Simulation summary

[r2SCAN+rVV10] K3Pm2TmSe6 (space group C2/m, #12): minimum thulium–selenium bond distance d_min = 2.85 Å, minimum promethium–selenium bond distance d_min = 2.94 Å, minimum potassium–selenium bond distance d_min = 3.26 Å
[r2SCAN shifted to the HSE06 gap] Li2SmGdF8 (space group I-4, #82): n(0) = 1.47, electronic dielectric constant = 2.15, refractive index n (λ = 589 nm) = 1.47, long-wavelength refractive-index anisotropy = 0.014, birefringence Δn at 589 nm = 0.015, Abbe number = 120
[r2SCAN+rVV10] BaAu2Bi2 (space group I4/mmm): DOS at E_F = 0.49 per eV per atom
[r2SCAN+rVV10] LiBaGaSb2 (space group I-4m2, #119): density of states at the Fermi level with spin-orbit coupling = 0.001 per eV per atom
[DFT (r2SCAN)] Zr2Zn3In (space group Fmmm): Im ε_inter at ħω = 0.5 eV = 35, Im ε_inter at ħω = 0.75 eV = 25, Im ε_inter at ħω = 1 eV = 25, Im ε_inter at ħω = 1.25 eV = 20, Im ε_inter at ħω = 1.5 eV = 22, Im ε_inter at ħω = 2 eV = 18
[r2SCAN+U] Cd6FeO8 (space group I4/mmm, #139): per-atom electron population of the occupied Cd(4d) states = 9.9, normalized first moment of the occupied Cd 4d projected density of states about the VBM = -7.16 eV, per-atom electron population of the occupied Fe(3d) states = 5.6, normalized first moment of the occupied Fe 3d projected density of states about the VBM = -6.04 eV, per-atom electron population of the occupied O(2p) states = 5.2, normalized first moment of the occupied O 2p projected density of states about the VBM = -2.74 eV
[r2SCAN+U] Sr5Ti4MoO15 (space group Cmmm, #65): B_0 = 185 GPa
[DFT (r2SCAN)] MnAl10 (space group Fd-3m, #227): Mn magnetic moment = 2.25 μ_B
[DFT (r2SCAN)] Y2Pd3Pt3 (space group Pmmm, #47): DOS at E_F = 0.53 per eV per atom
[DFT (r2SCAN)] YRu2RhGa4 (space group R-3m, #166): per-atom electron population of the occupied Y(4d) states = 2.0, E_F-referenced center of mass of the occupied Y 4d partial DOS = -2.22 eV, per-atom electron population of the occupied Ru(4d) states = 7.5, E_F-referenced center of mass of the occupied Ru 4d partial DOS = -2.03 eV, per-atom electron population of the occupied Rh(4d) states = 8.4, E_F-referenced center of mass of the occupied Rh 4d partial DOS = -2.94 eV
[DFT (r2SCAN)] La2MgPd3Zn4 (space group P-4m2, #115): per-atom electron population of the occupied Zn(3d) states = 10, E_F-referenced center of mass of the occupied Zn 3d partial DOS = -7.39 eV
[DFT (r2SCAN)] Ti10Ga3As3 (space group P-62m, #189): maximum ρλ over the transport axes = 32.6 ×10⁻¹⁶ Ω m²
[DFT (r2SCAN)] Li3TlMg4F12 (space group Im-3): E above hull = 55 meV atom⁻¹, E_coh = 4.60 eV per atom, crystal density = 4.22 g cm⁻³, ΔH_f (incl. SOC) = -3.380 eV per atom
[DFT (r2SCAN)] CuAu4ZnAl2 (space group R-3m, #166): DOS at E_F = 0.22 per eV per atom
[hybrid DFT (HSE06)] MgHfO3 (space group R-3, #148): computed E_g^dir = 6.78 eV, computed E_g^SOC = 6.74 eV, computed smallest direct gap including spin–orbit coupling (SOC) = 6.77 eV
[DFT (r2SCAN)] IrCuAu (space group P4/nmm, #129): PDOS(E_F) of iridium 5d orbitals per eV per atom of Ir = 0.61, PDOS(E_F) of copper 3d orbitals per eV per atom of Cu = 0.15, PDOS(E_F) of gold 5d orbitals per eV per atom of Au = 0.071